Calculated properties

Cd$_{6}$Se$_{5}$Te(10$\bar{1}$0) slab (space group P31m, No. 157), film thickness 13.1 Å by DFT (r2SCAN) → mean distance to the nearest neighbour 2.633 Å, distance between the film's outermost nuclei 11.42 Å, shortest distance between two atoms 2.570 Å
ZnIr$_{5}$Mg$_{2}$B$_{2}$ (space group P4/mbm, No. 127) by hybrid DFT (HSE06) (remark: doubtful) → density of states within about 0.4 eV of the Fermi level 0.230 states/eV per atom
4Hb-TaS$_{2}$, Te at the Ta position (site 1 of 2), 25% Te-doped by HISS → density of states within about 0.4 eV of the Fermi level 0.397 states/eV per atom
Cu$_{3}$Ca$_{2}$, (10-10) film, ca. 11 Å thick, outermost calcium exchanged for europium by DFT (PBEsol) → work function 3.0 eV